Simulation summary

Q: What does RPA@r2SCAN give for ZrVNi4Ga2 (P4/mmm)?
A: The ΔH_mix relative to VNi₂Ga (Fm-3m) and ZrNi₂Ga (Fm-3m) is -6.120 meV atom⁻¹.